Simulation summary

compound & space group & theory & remark & energy of formation [eV/atom] \\
\hline
Ag6O2ClBr & Cmmm & WC & doubtful: it includes the strain energy of another functional's geometry & -0.08 \\
InAu$_6$Sb & Pmm2, #25 & PET-MAD-S 1.6 (machine-learned potential) & doubtful: it relaxed to a cell whose proportions differ from the given one's by over 8% & -0.01 \\
TiMo2TaSi4 & Pmm2 & RPA@r2SCAN & doubtful: it includes the strain energy of another functional's geometry & -0.26 \\
InKF$_3$ & R3, #146 & DFT-HSE06 & - & -2.57 \\